Calculated properties

Calculations on the reaction AlH2Br* → AlHBr* + H* on Al-terminated γ-TiAl(110) with RPBE//rev-vdW-DF2 (remark: this method puts whole depositions too far uphill; a bond is so stretched that an adsorbate may be little more than its pieces) yield an energy of reaction with all species adsorbed separately of -0.30 eV.
With optB88-vdW//rev-vdW-DF2, we obtain for the reaction Ru(dmbd)(CO)3* → Ru(CO)3* + dmbd* on Ru/Si-terminated CsCl-type RuSi(110) (dmbd: 2,3-dimethylbutadiene) (remark: this method puts whole depositions too far uphill) an energy of reaction with all species adsorbed separately of -1.61 eV.